Computed values

Calculations on an O atom (bonded to 1 In and 3 Zn at 1.92 to 2.36 Å) in a-InGaZnO4 (cooling rate 3 K/ps) (pristine structure from quench run 1) with HSE06 on r2SCAN geometries (remark: such values missed their lab check; a learned potential made the glass) yield an electric quadrupole coupling constant C_Q of the O-17 nucleus of -2.39 MHz. With HSE06 on r2SCAN geometries, we obtain for an O atom (bonded to 1 Ga and 3 Zn at 1.86 to 2.19 Å) in a-Ga-Zn-O (cation ratio Ga:Zn = 1:1) (pristine structure from quench run 2) (remark: such values missed their lab check; a learned potential made the glass) an electric quadrupole coupling constant C_Q of the O-17 nucleus of 2.97 MHz. Calculations on an O atom (bonded to 1 In, 2 Ga and 1 Zn; to 1 In and 2 Ga without the defect; 3.06 Å from the defect) at an O vacancy (charge +2; the missing O was bonded to 1 In, 1 Ga and 1 Zn; nearest metals Zn at 2.0 Å, Ga at 2.5 Å, In at 2.5 Å, Zn at 3.2 Å and Ga at 3.6 Å) in amorphous In-Ga-Zn-O (In:Ga:Zn = 4:2:3) with LAK on r2SCAN geometries (remark: such values missed their lab check; a learned potential made the glass) yield an electric quadrupole coupling constant C_Q of the O-17 nucleus of 2.06 MHz. With HSE06 on r2SCAN geometries, we obtain for an O atom (bonded to 3 In; to 3 In and 1 Ga without the defect; 3.36 Å from the defect) at an O vacancy (charge 0; the missing O was bonded to 1 In and 2 Ga; nearest metals Ga at 1.7 Å, Ga at 1.7 Å, In at 2.5 Å, In at 2.9 Å and Ga at 3.2 Å) in a-In-Ga-O (cation ratio In:Ga = 1:1) (remark: such values missed their lab check; a learned potential made the glass) an electric quadrupole coupling constant C_Q of the O-17 nucleus of 5.57 MHz. Calculations on an O atom (of a hydroxyl; neighbours Zn at 2.14 Å (which has 5 O), In at 2.18 Å (6 O), In at 2.37 Å (6 O); H at 0.967 Å; 0.97 Å from the defect) at interstitial H (charge +1; as a hydroxyl; nearest metals Zn at 2.5 Å, Zn at 2.6 Å, In at 2.7 Å, In at 2.8 Å and Ga at 2.9 Å) in amorphous In-Ga-Zn-O (In:Ga:Zn = 1:1:2) with HSE06 on r2SCAN geometries (remark: such values missed their lab check; a learned potential made the glass; includes a lasting rearrangement of the glass) yield an electric quadrupole coupling constant C_Q of the O-17 nucleus of -6.74 MHz and an electric field gradient asymmetry parameter of 0.45. Calculations on an O atom (bonded to 1 In and 3 Zn; 2.79 Å from the defect) at an O vacancy holding one H (charge -1; as H on metal; the missing O was bonded to 1 In, 1 Ga and 2 Zn; nearest metals Zn at 1.9 Å, Ga at 1.9 Å, In at 2.2 Å, Zn at 2.3 Å and Zn at 3.4 Å) in amorphous In-Ga-Zn-O (In:Ga:Zn = 5:1:6) with LAK on r2SCAN geometries (remark: such values missed their lab check; a learned potential made the glass; it may ionize in a larger cell; metals trap two of the electrons, and in HSE06 such forms are almost never as stable as charge +1) yield an electric quadrupole coupling constant C_Q of the O-17 nucleus of -0.97 MHz. Calculations on an O atom (bonded to 3 In and 1 Zn; 2.93 Å from the defect) at an O vacancy (charge 0; the missing O was bonded to 2 In and 2 Zn; nearest metals Zn at 1.6 Å, In at 2.0 Å, Zn at 2.1 Å, In at 2.3 Å and Zn at 3.4 Å) in amorphous In-Zn oxide (In:Zn = 1:1) with DFT (r2SCAN) (remark: such values missed their lab check; a learned potential made the glass; it may ionize in a larger cell) yield an electric quadrupole coupling constant C_Q of the O-17 nucleus of -2.42 MHz and an electric field gradient asymmetry parameter of 0.67. With HSE06 on r2SCAN geometries, we obtain for an O atom (bonded to 3 Ga; 3.56 Å from the defect) at interstitial H (charge +1; as a hydroxyl; nearest metals Ga at 2.4 Å, Ga at 2.4 Å, Ga at 2.7 Å, Ga at 2.7 Å and Ga at 2.7 Å) in amorphous Ga2O3 (remark: such values missed their lab check; a learned potential made the glass) an electric quadrupole coupling constant C_Q of the O-17 nucleus of 6.58 MHz. With LAK on r2SCAN geometries, we obtain for an O atom (bonded to 1 In, 1 Ga and 2 Zn; to 1 In, 1 Ga and 1 Zn without the defect; 2.76 Å from the defect) at interstitial H (charge -1; as H on metal; nearest metals Zn at 1.7 Å, In at 2.0 Å, Zn at 2.4 Å, Zn at 3.1 Å and Ga at 3.3 Å) in amorphous In-Ga-Zn-O (In:Ga:Zn = 1:1:4) (remark: such values missed their lab check; a learned potential made the glass; usually not the lowest form at this charge) an electric quadrupole coupling constant C_Q of the O-17 nucleus of 3.94 MHz. Calculations on an O atom (bonded to 1 In and 3 Zn; 3.28 Å from the defect) at an O vacancy (charge 0; the missing O was bonded to 2 In and 2 Zn; nearest metals Zn at 1.6 Å, In at 2.0 Å, Zn at 2.2 Å, In at 2.6 Å and Zn at 2.7 Å) in a-In-Zn-O (cation ratio In:Zn = 1:3) with LAK on r2SCAN geometries (remark: such values missed their lab check; a learned potential made the glass; it may ionize in a larger cell; the sign means little, as η is near 1) yield an electric quadrupole coupling constant C_Q of the O-17 nucleus of 2.19 MHz. With LAK on r2SCAN geometries, we obtain for an O atom (bonded to 2 In, 1 Ga and 1 Zn; 3.32 Å from the defect) at an O vacancy holding one H (charge +1; as H on metal; the missing O was bonded to 1 In and 2 Ga; nearest metals Ga at 1.8 Å, In at 2.0 Å, Ga at 2.7 Å, Zn at 3.2 Å and In at 3.3 Å) in amorphous In-Ga-Zn oxide (In:Ga:Zn = 2:1:1) (remark: such values missed their lab check; a learned potential made the glass) an electric quadrupole coupling constant C_Q of the O-17 nucleus of -2.48 MHz. Calculations on an O atom (bonded to 2 In and 2 Ga; 3.75 Å from the defect) at an O vacancy (charge +2; the missing O was bonded to 1 In, 1 Ga and 1 Zn; nearest metals Zn at 2.1 Å, Ga at 2.7 Å, In at 2.9 Å, Zn at 3.4 Å and Ga at 3.5 Å) in amorphous In-Ga-Zn-O (In:Ga:Zn = 1:2:1) with LAK on r2SCAN geometries (remark: such values missed their lab check; a learned potential made the glass; includes a lasting rearrangement of the glass) yield an electric quadrupole coupling constant C_Q of the O-17 nucleus of 3.26 MHz.